First-principles data

We ran PBEsol ΔSCF on r2SCAN+rVV10 geometries on a surface Al atom (bonded to 6 Ni and 4 Al, and to N of the adsorbate; 0.1 Å above the adsorbate-free surface's top heavy atom) beside intact adsorbed N2O on clean NiAl(110) (coverage = 1.08/nm2) (remark: its lab check passed, but had no case like this; its calibration, in a metal, may not carry over; at best metastable, as a reacted form is lower) and found that its E$_B$(Al 2p3/2) (E$_F$ = 0, calibrated to one experimental line) is 72.72 eV.
We ran PBEsol ΔSCF on r2SCAN+rVV10 geometries on a surface Al atom (bonded to 3 O, and to Cl of the adsorbate; 0.2 Å below the adsorbate-free surface's top heavy atom) beside reacted HfCl4 (split into Cl3Hf (on Al and O) and Cl (on Al)) on bare a-Al$_2$O$_3$ (coverage = 0.90/nm2) (remark: its lab check passed, but had no case like this; one small patch, and a learned potential made the glass; its calibration, in a metal, may not carry over; other products may be lower) and found that its Al 2p3/2 core-electron binding energy (CEBE) from the adsorbate-free substrate's vacuum level on a scale anchored to one measured line is 80.31 eV.